Simulation summary

When PdMgSrNa7 (P4mm) is calculated with r²SCAN, the bulk modulus is 12 GPa. When BiSn4 (R-3m) is calculated with r²SCAN, the bulk modulus is 51 GPa. We ran GGA-PBEsol on TiUPa (P-6m2) and found that its bulk modulus is 130 GPa. We ran r²SCAN on BaSrLa2O4 (P4/mmm) and found that its bulk modulus is 109 GPa.